Task: estimate the r²SCAN+rVV10 result for a surface O atom (bonded to 2 Al, and to Si of the adsorbate; accepting an H bond from O; 0.1 Å above the adsorbate-free surface's top heavy atom) beside the adsorbed product of the step O-H* + Si(OEt)4 → O-Si(OEt)3* + EtOH on hydroxylated α-Al2O3(0001) termination with 15.3 μ-OH/nm² (surface coverage 0.73 nm⁻²) (remark: the product may have lower forms).
Answer: shortest bond length O-Al 1.86 Å, longest bond length O-Al 2.06 Å, bond length O-Si (to the adsorbate) 1.61 Å and hydrogen-bond length from H to its acceptor (accepted from O) 2.25 Å

Q: What does PBE0-D3(BJ)/SMD//B3LYP-D4 give for the aqueous oxidation of the Si-Si bond of SiH2(OH)-SiH2BH3⁻ (a cluster model of boron-doped silicon) by H2O2 (alternative path (not the lowest found) via multi-step oxidation, 3 extra explicit waters, 1 M etchant) (remark: this method missed its lab check)?
A: The Gibbs energy barrier at 25 °C (largest rise from the reactants or any minimum reached first) is 110.0 kJ/mol.

Task: estimate the PBE0-D3(BJ) result for gaseous SiCl(CH3)3.
Answer: dipole moment 2.26 D, HOMO energy -8.34 eV, calculated HOMO-LUMO gap 8.03 eV, zero-point energy 295.1 kJ/mol and standard entropy at 298 K 362 J/(mol K)

Task: estimate the optB88-vdW//rev-vdW-DF2 result for cyclo[CH2CH2CH2CH2CH2]* → cyclo[CH2CH2CH2CH2CH]* + H* on Ir(211) (remark: the same calculation in rev-vdW-DF2 missed its lab check).
Answer: activation barrier from the adsorbed reactant 0.48 eV and energy of the transition state relative to the gas-phase reactant -0.33 eV

Task: estimate the transition-state theory on optB88-vdW//r²SCAN+rVV10 result for the reaction butanal → butanal* (bound by its C and its O) on amorphous HfO2 with 6.7 OH/nm² (supercell area 1.19 nm², p_gas = 10 Pa) (remark: r2SCAN+rVV10 missed its lab check on sticking probabilities; one patch of a glass that a learned potential made; the product can fall back, so it assumes a further step that takes 1 s; with estimated vibrations).
Answer: log10 of the net rate per site in s⁻¹, ignoring competing reactions (150 °C) -5.2, log10 of the net rate per site in s⁻¹, ignoring competing reactions (250 °C) -6.6, log10 of the net rate per site in s⁻¹, ignoring competing reactions (350 °C) -7.7 and log10 of the net rate per site in s⁻¹, ignoring competing reactions (450 °C) -8.5

Q: What does rev-vdW-DF2//r²SCAN+rVV10 give for the reaction [C2H5O]* + RuCp2 → C5H5* + [C2H5O]Ru(C5H5) (RuCp2 = bis(cyclopentadienyl)ruthenium) at a full inhibitor layer of ethanol (bound by EtOH → C2H5O* + ½ H2; 5.7 per nm²) on bare Ru(0001) (1.57 nm² cell) (remark: not checked against measurements; a lower path may exist; from a constrained structure, not a true saddle)?
A: The transition-state energy (relative to the separated reactants) is 3.24 eV.

Q: What does scalar-relativistic LDA give for an isolated system of one neutral cesium atom and one neutral platinum atom (zero of energy at infinitely separated atoms, lowest electronic state obtained) (remark: not checked against measurements; lacks spin-orbit coupling, which matters here)?
A: The interaction energy (2 Å apart) is -1.090 eV, the interaction energy (2.2 Å apart) is -3.078 eV and the interaction energy (2.4 Å apart) is -3.575 eV.

Task: estimate the ωB97M-V//ωB97X-D3(BJ) result for electron-impact cracking of LaO(OH) gas to La(OH)⁺ + O + 2e⁻ (remark: not checked against measurements).
Answer: thermochemical threshold energy at 0 K 12.46 eV

Q: What does r²SCAN ΔSCF on r²SCAN+rVV10 geometries give for a Cl atom (in Cl3Mo; bonded to Mo) of the adsorbed product of the step MoCl4* → MoCl3* + Cl* (earlier: MoCl5 dissociates at its bond to Cl) on bare Co(0001) (coverage 1.19 per nm²) (remark: its lab check passed, but had no case like this; the product may have lower forms)?
A: The core-level Cl 2p3/2 binding energy (from the Fermi level, calibrated to one measured line) is 198.26 eV.

Task: estimate the rev-vdW-DF2 on r²SCAN+rVV10 geometries result for one Ar atom in C96H54 model of a-C:H at 36 at% H (guest in the most stable position of one cell, its centre 2.35 Å from the nearest atom of the empty glass, nearest guest–host pair Ar–H at 2.44 Å) (remark: not checked against measurements; the glass is a bond-switching model).
Answer: solution energy (from the free gas, negative if bound) 0.34 eV

Q: What does ωB97M-V//ωB97X-D3(BJ) give for the gas-phase reaction HfCpCl3 + Si(OH)(CH3)(OSiH3)2 → Hf(OSi(CH3)(OSiH3)2)CpCl2 + HCl (second reactant: a molecular model of a silanol beside a methyl; surface modeled: a low-k organosilicate) (remark: not checked against measurements)?
A: The activation enthalpy at 298 K (from separated reactants, singlet path) is -13.3 kJ/mol.

Q: What does r2SCAN give for Ca interstitial in a-Si4O5N2 (net charge +1, mean of per-cell minimum-energy sites) (remark: this method missed its lab check; a learned potential made the glass)?
A: The distance from Ca to its nearest atom is 2.21 Å.

Task: estimate the ωB97M-V//r²SCAN+rVV10 result for the etch step (*O)3SiF + F(g) → (*O)2SiF2 + *O• (F• breaking the Si-O back bond, from the Si side) on F-covered α-cristobalite SiO2(101), 4.9 F per nm² (surface area of 1.63 nm² per cell) (remark: r2SCAN+rVV10 missed its lab check on barriers; a barrierless path may exist; semilocal DFT tends to lower or remove radicals' barriers).
Answer: activation barrier (from the adsorbed state) 0.17 eV, transition-state energy (relative to the separated reactants) 0.04 eV, reverse barrier 0.86 eV and overall barrier (largest rise from any state to a later one) 0.17 eV

Task: estimate the r2SCAN result for H interstitial in 1:2:1 (In:Ga:Zn) amorphous In-Ga-Zn oxide (charge +1, H bonded to an O whose Ga neighbours lie at 1.92 and 1.99 Å, next O at 1.87 Å from the H) (remark: a learned potential made the glass; this method's wavenumbers just missed their lab check).
Answer: harmonic O-H stretch wavenumber 3413 cm-1, O-H bond length 0.981 Å and Bader charge of H 0.61 e

Task: estimate the PBEsol + Boltzmann transport with a constant mean free path result for Ta5Sb4 in I4/m, No. 87 (r²SCAN geometry) (remark: the same calculation in r2SCAN missed its lab check).
Answer: apparent carrier density from the size of the mean Hall coefficient at 295 K 1.56 ×10²² cm⁻³ and Hall mobility at 295 K per nm of mean free path 1.63 cm²/(V s)

Task: estimate the optB88-vdW//rev-vdW-DF2 result for H abstraction from adsorbed SiH3OC(CH3)(CHC(CH3)(O)), giving SiH2OC(CH3)(CHC(CH3)(O))* + H*, on Cu(111) (remark: the same calculation in rev-vdW-DF2 missed its lab check; it probably has a faster way to split).
Answer: energy of the transition state relative to the gas-phase reactant -0.67 eV

Task: estimate the r2SCAN result for an O atom (bonded to 4 Zn at 1.90 to 2.03 Å) in InGaZnO4 (amorphous, low density, 4.75 g/cm³) (undefected host, quenched structure no. 6) (remark: such values missed their lab check; a learned potential made the glass).
Answer: quadrupole coupling C_Q of ¹⁷O 1.84 MHz and field-gradient asymmetry η 0.10

Task: estimate the r²SCAN+SOC + Boltzmann transport with a constant mean free path result for D019 MoIr3 (r²SCAN geometry) (remark: the same calculation in r2SCAN missed its lab check; a component's sign depends on the scattering that is assumed).
Answer: ordinary weak-field Hall coefficient at 295 K (negative if electron-like) (field along a) -0.564 ×10⁻¹⁰ m³/C, ordinary weak-field Hall coefficient at 295 K (negative if electron-like) (field along c) 2.24 ×10⁻¹⁰ m³/C and ordinary weak-field Hall coefficient at 295 K (negative if electron-like) (averaged over directions) 0.369 ×10⁻¹⁰ m³/C

Task: estimate the ωB97M-V/C-PCM//B3LYP-D4 with no outer waters result for the aqueous equilibrium [Co(H2O)6]²⁺ + P2O7⁴⁻ ⇌ [Co(P2O7)(H2O)4]²⁻ + 2 H2O (ligand, in any protonation state: pyrophosphate) (remark: the same calculation in ωB97M-V/SMD missed its lab check).
Answer: log10 of the binding constant at 25 °C 41.3

Q: What does HSE06//r²SCAN+rVV10 give for the removal of one surface atom as GaF3(g) on GaN(0001), with NH2 on three in four of the top Ga atoms and NH3 on the rest, after replacing 8.6 NH2 per nm² by F (1.05 nm² cell) (remark: not checked against measurements; an upper bound; the polar slab has an unscreened field)?
A: The removal energy (at the easiest site found, with any ligands taken from the surface) is 6.36 eV.

Q: What does PBEsol give for Ti_Al at the (211) twin boundary in θ-CuAl2 (solute coverage of one atom per 0.74 nm²) (remark: not checked against measurements)?
A: The Rice-Wang change in the work of separation per solute atom (negative if embrittling) (solute left where the cleavage finds it) is 1.17 eV.

Task: estimate the HSE06 result for Ni13In9 in C2/m, No. 12 (structure optimized with r2SCAN, axes chosen so that a > c > b).
Answer: product ρλ of resistivity and mean free path (constant mean free path, from the conductivity's mean over directions) 16.6 ×10⁻¹⁶ Ω m²

Q: What does PBEsol ΔSCF on r²SCAN+rVV10 geometries give for a Cl atom (in AlCl2; bonded to Al) of reacted AlCl3 (split into AlCl2 (on Al and N) and Cl (on Al)) on bare AlN(10-10) (coverage 1.08 per nm²) (remark: its lab check passed, but had no case like this; other products may be lower)?
A: The core-level Cl 2p3/2 binding energy (from the vacuum level of the adsorbate-free surface, calibrated to one measured line) is 204.74 eV.

Q: What does r2SCAN give for a dangling bond on an N atom bonded to two Si and one Al, near Si3N4/polar-Al0.25Ga0.75N interfaces (1.2 Å into the amorphous Si3N4 from interface 1, the metal face, (0001), of Al0.25Ga0.75N against Si3N4, total charge 0, reaction: N-H + H′2 → N-H′ + HH′) (remark: one path at one site in one model; an end point may not be fully relaxed; more than one step, with one saddle converged; the path dips below its end; not checked against measurements)?
A: The reverse barrier is 1.21 eV.